Simulation summary

PBEsol+DMFT gives the (101) surface of Fe6Co2N in I4/mmm (12.3 Å film) a largest local d moment surviving at long times in the paramagnet of 2.520 μ_B and a maximum equal-time d-shell moment of 2.763 μ_B.

HISS gives the (101) facet of Ni<sub>2</sub>Y<sub>3</sub>Zn in P4/mmm, #123 (9.7 Å thick layer) (remark: doubtful: it includes the strain energy of another functional's geometry) an E<sub>surf</sub> of 1.47 J/m^2.

DFT (PBEsol) predicts that the (11-20) facet of AuLuSi in P-6m2, #187 (4.3 Å thick layer) has an E<sub>surf</sub> of 1.59 J/m^2.

HSE06+D3(BJ) gives neutral antisite selenium on the sulfur sublattice (Se<sub>S</sub>) (site 3 of 4) in SSeSn in P3m1, #156 (36-atom supercell, referenced to the pure elements) (remark: doubtful: it includes the strain energy of another functional's geometry) a formation energy of 0.13 eV.

DFT (r2SCAN) predicts that Mn substituting for Ti in TiZn in P4/mmm (1 in 16) has a ΔE<sub>sub</sub> of -0.89 eV.

HSE03 gives a neutral nitrogen vacancy defect (Vac<sub>N</sub>) in AgMn<sub>3</sub>N in P-4m2, #115 (supercell size: 30 atoms) a total spin magnetic moment of the cell of 0.001 μ_B and a largest on-site spin moment of 3.979 μ_B.

hybrid DFT (HSE06) gives Mg<sub>2</sub>O<sub>7</sub>Ta<sub>2</sub> in P-1, #2 a lattice constant a of 5.103 Å, a lattice constant b of 5.265 Å, a unit-cell parameter c of 5.430 Å, a density ρ of 6.256 g/cm3, an average nearest-neighbor distance ⟨d<sub>NN</sub>⟩ of 1.920 Å and a shortest interatomic distance of 1.866 Å.

r2SCAN-L predicts that a rhodium-on-palladium substitution (Rh<sub>Pd</sub>) (4-fold site) in palladium silicide (Pd<sub>2</sub>Si) in P31m, #157 (substitution level 1/18) has a DOS near E<sub>F</sub> (about ±0.4 eV) of 0.273 states/eV per atom.